Calculated properties

Within r2SCAN meta-GGA, the Zr_Si-P_Si associate in α-quartz SiO2 [P3221, no. 154] (charge +1, atom: Zr with 4 O at 1.91 to 2.03 Å, part of the defect) is found to have a ground-state Bader charge of Zr of 2.64 e.
The Ge_Hf defect in ordered Hf0.5Zr0.5O2 [Pc, no. 7] (-2 charge state, polar o-phase, Hf and Zr ordered on alternate (001) planes) was studied in r2SCAN meta-GGA, where its average partial charge from Bader analysis of 2 zirconium atoms 3.4 Å away from the defect center equals 2.67 e, its atoms-in-molecules (AIM) charge of one oxygen atom 3.4 Å from the defect's center equals -1.33 e, its average partial charge from Bader analysis of 2 zirconium atoms 3.5 Å away from the defect center equals 2.66 e, its atoms-in-molecules (AIM) charge of one hafnium atom 3.6 Å from the defect's center equals 2.64 e, its average partial charge from Bader analysis of 2 zirconium atoms 3.6 Å away from the defect center equals 2.67 e and its average partial charge from Bader analysis of 2 hafnium atoms 3.7 Å away from the defect center equals 2.66 e.
Within r2SCAN on r2SCAN+rVV10 geometries, a surface Zr atom (bonded to 7 O, and to F of the adsorbate; 0.9 Å below the adsorbate-free surface's top heavy atom) beside reacted XeF2 (split into Xe (with no bond to the surface) and 2 × F (on Zr)) on hydroxylated m-ZrO2(-111) at a bridging OH coverage of 4.5 nm⁻² (at a coverage of 0.75/nm²) (remark: other products may be lower) is found to have a ground-state Bader charge of Zr of 2.71 e and a Zr Bader charge (core-hole state, incl. hole charge) of 2.77 e.
Within r2SCAN on r2SCAN+rVV10 geometries, a Zr atom (in C11H24N3Zr; bonded to 3 N and 5 C, and to O of the surface) of reacted ZrCp(NMe2)3 (turned into C11H24N3Zr (with H from the slab, on Ga and O)) on InGaZnO4 (amorphous, 6.9 surface OH per nm²) (at a coverage of 0.86/nm²) (remark: one small patch, and a learned potential made the glass; the surface is metastable, as it has a lower form; other products may be lower) is found to have a ground-state Bader charge of Zr of 2.35 e, a Zr Bader charge (core-hole state, incl. hole charge) of 2.23 e and a Bader electrons gained by the adsorbate upon core-hole creation (overestimates the charge transfer) of 0.21.
Zr substituting for Rh at the (110) antiphase boundary in RhAl [Pm-3m, no. 221] (fault vector 1/2[1-11], slid laterally off the ideal configuration) was studied in r2SCAN meta-GGA, where its Bader charge on Zr at the site closest to the fault plane equals 1.22 e, its shortest interatomic distance from Zr at the site adjacent to the fault plane (closest site) equals 2.726 angstrom, its net atomic charge of Zr from Bader analysis, far from the fault equals 1.12 e, its shortest interatomic distance to Zr at a site far from the fault equals 2.728 angstrom and its relaxation volume far from the fault equals 12.4 Å3.
single Zr atom on free-standing monolayer 1H-TaS2 with a single Ta vacancy (adatom at its binding site) was studied in rev-vdW-DF2, where its atoms-in-molecules (AIM) charge on Zr equals 1.83 e, its site-projected moment of Zr (Hirshfeld scheme) equals 0.00 μ_B, its net spin magnetization equals 0 μ_B and its minimum Zr–S separation equals 2.34 angstrom.
Zr_Al at the ISF on the (111) plane in AlSb [F-43m, no. 216] (charge state +1) was studied in r2SCAN (VASP), where its Bader charge on Zr at the site closest to the fault plane equals 1.6 e, its distance from Zr on the site closest to the fault plane to its nearest Sb neighbor equals 2.817 angstrom, its distance of the Zr atom from its nominal position when occupying the site nearest the fault plane equals 0.07 angstrom, its net atomic charge of Zr from Bader analysis, far from the fault equals 1.5 e, its minimum Zr–Sb distance far from the fault plane equals 2.813 angstrom and its distance of the Zr atom from its ideal site in the bulk-like region far from the fault equals 0.00 angstrom.
A Zr atom (bonded to 4 N, and to 2 Ir of the surface) of intact adsorbed Zr(NMe2)4 on adsorbate-free Ir (111) facet (at a coverage of 0.98/nm²) was studied in r2SCAN on r2SCAN+rVV10 geometries, where its ground-state Bader charge of Zr equals 2.27 e, its Zr Bader charge (core-hole state, incl. hole charge) equals 2.09 e and its Bader electrons gained by the adsorbate upon core-hole creation (overestimates the charge transfer) equals 0.91.